## thermal-mode ALD W on W(110) (precursor: WCl5, co-reactant: HCOOH), doses: 10 Pa for 2 s then 100 Pa for 10 s, with 5 s purges
a mean-field microkinetic model on rev-vdW-DF2 (worse than guessing on published processes) results
remark: this model missed its lab check; saturation is unsure, as dense layers rebuild the surface; no growth of W; that may be false, as this functional puts deposition too far uphill
net W growth per cycle (300 °C): 0.00 atoms/nm²